Formula & Symmetry & Theory & Pt-site bond length averaged over the 11 nearest neighbours [angstrom] \\
\hline
ordered Pt₄Sn₀.₅Ge₀.₅ & No. 12 & DFT-r2SCAN & 2.838 \\